Crystal & Space group & System & Theory & Remark & Result \\
\hline
Pt4S2Se3Te3 & Cm & sheet, 2 layers & LDA & - & density of states within about 0.2 eV of the Fermi level 0.293 states/eV per atom \\
monoclinic VPt$_2$SSe$_5$ & No. 8 & isolated sheet, 1 layer & rVV10 & doubtful & ionization potential 5.29 eV \\
hexagonal Cu$_3$In & No. 194 & - & TM & - & density of states within about 0.4 eV of the Fermi level 0.313 states/eV per atom \\
orthorhombic HfPd$_6$Zn$_5$ & No. 65 & neutral antisite hafnium on the zinc sublattice (site 1 of 3), 36-atom cell & HSE06 & - & density of states within about 0.4 eV of the Fermi level 0.318 states/eV per atom \\
cubic PdTl$_2$Cl$_6$(110) & No. 225 & 13.7 Å film & HSE03 & - & ionization potential 7.90 eV \\
hexagonal Ti$_5$Ta(10$\bar{1}$0) & No. 189 & 17.4 Å film & r2SCAN & - & work function 3.20 eV \\
tetragonal MnAg$_3$S$_4$(100) & No. 121 & 5.6 Å film & PBEsol & - & work function 5.09 eV \\
triclinic Cs$_2$Rb$_2$AgAu$_3$S$_2$Se$_2$ & No. 1 & - & HSE06 & doubtful: two programs disagree under PBEsol & hole mass (harmonic mean over directions) 0.803 m_e \\